Simulation summary

DFT-PBEsol gives La₂Zn₄GaAl₃ in C222, No. 21 a density of states within about 0.4 eV of the Fermi level of 0.309 states/eV per atom. MS-PBEl gives HfZrW₂C₄ in C2/m, No. 12 a density of states within about 0.4 eV of the Fermi level of 0.278 states/eV per atom. r2SCAN+rVV10 predicts that a neutral oxygen interstitial defect (Oᵢ) in Hf₁₀In₃Sb₃ in P6̄2m, No. 189 (32-atom cell) has a density of states within about 0.4 eV of the Fermi level of 0.534 states/eV per atom. DFT-HSE06 predicts that Zr4Nb4Ni in I4/mmm has a density of states within about 0.4 eV of the Fermi level of 0.943 states/eV per atom. DFT-r2SCAN gives substitutional iridium on the manganese site (Ir(Mn)) (next to 3 Al and 9 Mn) in γ2-Mn₅Al₈ in R3m, No. 160 (1 in 10) a density of states within about 0.4 eV of the Fermi level of 0.530 states/eV per atom, a spin polarisation near the Fermi level of -27.98 % and a largest spin moment on one atom of 3.307 μB. DFT-r2SCAN predicts that substitutional lithium on the magnesium site (Li(Mg)) in MgSc₂Au₄Al in R3̄m, No. 166 (1 in 4) has a density of states within about 0.4 eV of the Fermi level of 0.430 states/eV per atom. DFT (LDA) predicts that a neutral aluminum-on-silver antisite (Al(Ag)) (next to 6 Ag, 1 Al and 7 Mg) in Mg₅Ag₆Al in C2/m, No. 12 (24-atom cell) has a density of states within about 0.4 eV of the Fermi level of 0.282 states/eV per atom. DFT-PBEsol predicts that substitutional indium on the zinc site (In(Zn)) in BaAuZn₂Si in I4mm, No. 107 (1 in 10) has a density of states within about 0.4 eV of the Fermi level of 0.386 states/eV per atom. DFT-HSE06 predicts that substitutional platinum on the cobalt site (Pt(Co)) (next to 7 Si and 1 V) in VCo₂Si₃ in R3m, No. 160 (1 in 8) has a density of states within about 0.4 eV of the Fermi level of 0.201 states/eV per atom. rVV10 predicts that substitutional tellurium on the sulfur site (Te(S)) in SnPt₂SSe₅ in P3m1, No. 156 (1 in 4) has a density of states within about 0.4 eV of the Fermi level of 0.222 states/eV per atom. DFT-r2SCAN predicts that a neutral zinc monovacancy (V(Zn)) in TiNi₉Zn₂ in P4/mmm, No. 123 (48-atom cell) has a density of states within about 0.4 eV of the Fermi level of 0.770 states/eV per atom, a spin polarisation near the Fermi level of -54.51 % and a largest spin moment on one atom of 0.605 μB. DFT-HSE06 predicts that a neutral Ir-on-W antisite in W2IrCo in P4/mmm (32-atom cell) has a density of states within about 0.4 eV of the Fermi level of 0.370 states/eV per atom. DFT-PBEsol gives substitutional iridium on the cobalt site (Ir(Co)) (site 5 of 7) in Co₇Pd₄Ni₅ in Pmm2, No. 25 (14.3% Ir) a density of states within about 0.4 eV of the Fermi level of 1.217 states/eV per atom, a spin polarisation near the Fermi level of -58.83 %, a net spin moment of the cell of 15.74 μB and a largest spin moment on one atom of 1.872 μB. DFT-r2SCAN gives NiZn₆ in Cmcm, No. 63 a density of states within about 0.4 eV of the Fermi level of 0.254 states/eV per atom. DFT-HSE06 predicts that Sn substituting for Zn in PtCu6Zn in P4/mmm (1 in 4) has a density of states within about 0.4 eV of the Fermi level of 0.225 states/eV per atom. DFT-HSE06 predicts that a neutral copper monovacancy (V(Cu)) in CuCrO₄ in C2/c, No. 15 (36-atom cell) has a density of states within about 0.4 eV of the Fermi level of 0.172 states/eV per atom.